| compound | space group | theory | remark | heat of formation [eV per atom] |
|---|---|---|---|---|
| monoclinic ordered Cs0.5Rb0.5SbS2 | C2 | DFT (r2SCAN) | - | -0.88 |
| monoclinic ScCr2Te4 | C2/m | DFT-LDA | doubtful: it includes the strain energy of another functional's geometry | -0.40 |
| tetragonal TaRh | P4/mmm | DFT (PBEsol) | - | -0.48 |
| orthorhombic VCr3Fe10 | Amm2 | DFT (PBEsol) | - | 0.00 |